OFR2 run on NbRu2Al in Fm-3m, Mn-for-Nb substitution (MnNb), 1 out of 8 finished: density of states within about 0.4 eV of the Fermi level = 0.164 states/eV per atom, spin polarisation near the Fermi level = 42.48 %, net spin moment of the cell = 2.07 μB, largest spin moment on one atom = 2.705 μB
HSE12s run on Al2BP3(100) slab in Imm2, film 9.0 angstroms in thickness finished: ionization potential = 6.0 eV
r2SCAN meta-GGA run on Zn3Al(110) slab in P4/mmm, film 11.8 angstroms in thickness finished: mean distance to the nearest neighbour = 2.719 Å, distance between the film's outermost nuclei = 9.987 Å, shortest distance between two atoms = 2.693 Å
MVS run on Ac4CoCl5 in C2/m, neutral Ac interstitial, 30-atom cell (remark: doubtful) finished: net spin moment of the cell = 1.048 μB